DFT results

- YMnO3 (YMO) (space group No. 11): r2SCAN+U magnetization M 0.00 μB per atom [expt.: YMnO3 (hexagonal, P63cm): saturation moment per atom = 0.04 μB (in a saturating field, average per Mn over oxygen-deficient strained film on Al2O3 with coexisting ferromagnetic and antiferromagnetic regions, SQUID magnetometry)]